Simulation summary

Formula  Space group  Case  Functional  Remark  Result
otherwise H-covered Si(110)  -  reaction SiH4(g) → SiH3* + H* (dissociative adsorption) at two bonded surface atoms (bare Ge and bare Ge), 1.25 nm² cell  transition-state theory on HSE06-D3(BJ)//r2SCAN+rVV10 with a ωB97M-V cluster correction  r2SCAN+rVV10 missed its lab check on barriers  log10 of the rate coefficient in s⁻¹ for crossing the barrier out of the adsorbed state at 800 °C 7.7; log10 of the rate coefficient in s⁻¹ for crossing the barrier out of the adsorbed state at 1000 °C 8.3
amorphous In-Ga-Zn oxide (In:Ga:Zn = 5:1:3)  -  O atom (neighbours In at 2.10 Å (which has 5 O), In at 2.11 Å (6 O), In at 2.15 Å (6 O)), defect-free, quenched sample 1, 1 eV broadening, energy scale calibrated to ZnO's measured peak  r2SCAN with a full core hole  such values missed their lab check; a learned potential made the glass  leading-edge position of the O K-edge XAS at σ_abs = 0.25 Mb 531.22 eV; center of mass of the O K-edge XAS spectrum between 528 and 548 eV 538.20 eV; oxygen K-edge absorption peak energy (1st of 4 peaks) 532.8 eV; O K-edge NEXAFS peak energy (2nd peak out of 4) 534.5 eV; energy position of peak 3 of 4 in the O K-edge absorption spectrum 537.4 eV; photon energy of the 4th of 4 absorption maxima at the oxygen K edge 544.6 eV
amorphous In-Zn mixed oxide with a molar In-to-Zn ratio of 1:3  -  O atom (neighbours Zn at 1.91 Å (which has 5 O), Zn at 1.99 Å (4 O), Zn at 2.05 Å (4 O), In at 2.11 Å (5 O)), quenched structure 4, no defects, broadening of 1 eV, energy axis shifted so the ZnO peak matches experiment  r2SCAN with a full core hole  such values missed their lab check; a learned potential made the glass  leading-edge position of the O K-edge XAS at σ_abs = 0.25 Mb 531.72 eV; center of mass of the O K-edge XAS spectrum between 528 and 548 eV 538.81 eV; oxygen K-edge absorption peak energy (1st of 3 peaks) 534.3 eV; O K-edge NEXAFS peak energy (2nd peak out of 3) 536.4 eV; energy position of peak 3 of 3 in the O K-edge absorption spectrum 539.6 eV
(Gd, Ce)-codoped Pbcn HfO2 with 6.25% Gd and 3.12% Ce on the cation sublattice and 1.56% compensating vacancies on the O sublattice  -  zero pressure, one Hf29Gd2CeO63 SQS  r2SCAN+rVV10  -  O effective coordination number 2.8; average bond distance of O to its bonded neighbors 2.087 Å
the gas-phase dissociative electron attachment e⁻ + BH3(NHMe2) → BH2(NHMe2) + H⁻  -  -  B2GP-PLYP-D3(BJ)//ωB97X-D3(BJ)  not checked against measurements  thermodynamic threshold (T = 0 K) 3.74 eV
Si(001)-(2×1)-Cl surface  -  reaction GeH2(g) + Cl* → GeH2Cl* (insertion in a surface bond) at a surface Si atom, 2.36 nm² slab cell  transition-state theory on rev-vdW-DF2//r2SCAN+rVV10  not checked against measurements  log10 of the rate coefficient in s⁻¹ for crossing the barrier out of the adsorbed state at 800 °C 12.0
amorphous multicomponent oxide with In, Ga and Zn cations in a mole ratio of 3:2:1  -  O atom (bonded to 2 In, 1 Ga and 1 Zn; 3.86 Å from the defect) at interstitial H (charge -1; as H on metal; nearest metals In at 1.7 Å, In at 2.0 Å, Ga at 2.6 Å, Ga at 2.7 Å and Ga at 3.5 Å)  DFT (r2SCAN)  such values missed their lab check; a learned potential made the glass; usually not the lowest form at this charge  ¹⁷O quadrupole coupling C_Q (eQV_zz/h) -2.12 MHz; electric field gradient asymmetry parameter 0.46
hafnium zirconate (HfZrO4)  Pc, No. 7  Cu_Hf center, polar orthorhombic phase, Hf and Zr in alternate (001) planes, charge -1, spin 1, about C1 symmetry, nucleus: Cu with 5 O at 1.93 to 2.09 Å, part of the defect and with the most spin  PBEsol on HSE06 geometries  -  atomic spin population (Voronoi partitioning) 0.872 electrons
non-crystalline InGaZnO4 formed by cooling at 3 kelvin per picosecond  -  In atom (bonded to 5 O; to 6 O without the defect; 2.14 Å from the defect) at an O vacancy (charge 0; the missing O was bonded to 3 In; nearest metals In at 1.9 Å, In at 2.0 Å, In at 2.1 Å, Zn at 2.9 Å and Ga at 3.4 Å)  HSE06 on r2SCAN geometries  such values missed their lab check, which had only other elements; a learned potential made the glass  ¹¹⁵In quadrupolar coupling constant C_Q -221 MHz
amorphous SiO2 surface bearing 4.1 OH groups per nm²  -  reaction OH* + HCOOH → O2CH* + H2O, lateral cell area: 1.45 nm²  ωB97M-V//r2SCAN+rVV10  r2SCAN+rVV10 missed its lab check on barriers; a higher saddle may lie on the way; an unconfirmed saddle; one patch of a glass that a learned potential made; other bonds change too; the slab has a lower form  activation energy Ea referenced to the adsorbed state 0.92 eV; apparent activation energy relative to the separated reactants 0.06 eV
4H-carborundum  -  Nb_Si center, 4H phase, silicon k position, q = +1, 1×10²⁶ defects/m³, orientation-averaged, no scattering by free electrons or holes  r2SCAN + T-matrix and Boltzmann transport  this method missed its lab check on dopants that give free carriers; the defect's scattering is probably a little low  200 K lattice thermal conductivity 272 W/(m K); 400 K lattice thermal conductivity 128 W/(m K); 600 K lattice thermal conductivity 88.2 W/(m K)
single gas-phase pair of neutral Ag and Au atoms  -  lowest-energy electronic state found  scalar-relativistic r2SCAN  -  relative energy E_rel of the second-lowest vs. the lowest electronic configuration found at 0.4 Å 0.05 eV; relative energy E_rel of the second-lowest vs. the lowest electronic configuration found at 0.45 Å 0.14 eV; relative energy E_rel of the second-lowest vs. the lowest electronic configuration found at 0.5 Å 0.12 eV; relative energy E_rel of the second-lowest vs. the lowest electronic configuration found at 1 Å 0.04 eV; relative energy E_rel of the second-lowest vs. the lowest electronic configuration found at 1.1 Å 0.04 eV; relative energy E_rel of the second-lowest vs. the lowest electronic configuration found at 1.2 Å 0.18 eV
elementary step MoF5* → MoF4* + F* on β-Mo2N(001) (Mo/N termination)  -  -  r2SCAN+rVV10//rev-vdW-DF2  this method puts whole depositions too far uphill; may include the slab's own magnetism  reaction energy at infinite separation of the adsorbed species -0.32 eV
Si–O bond cleavage by NH3 in the low-k organosilicate cluster model Si(CH3)(OH)2-OSiH3 in aqueous solution  -  with 3 extra explicit water molecules and 1 M etchant, via an associative route  ωB97M-V/C-PCM//B3LYP-D4  this method missed its lab check; the change with temperature is unreliable  log₁₀(k_TST/s⁻¹) per bond (80 °C, [etchant] = 1 M) -6.2
gas-phase reaction [Sr(NEtMe)2]2 → 2 Sr(NEtMe)2  -  -  r2SCAN-D4//PBE0-D3(BJ)  not checked against measurements  ΔH_298K of dissociation 236.9 kJ/mol
germanium-I  -  V_Ge–Bi_Ge complex, spin state with total moment 1 μB for defect charge -2 and 0 μB for defect charge -3  HISS  other motions may carry the capture; the carrier moves to other atoms on the way, and a lower barrier may exist; such barriers missed their lab check, and real ones can be far lower  ΔEb for h⁺ capture (Marcus), initial charge state -3 1.22 eV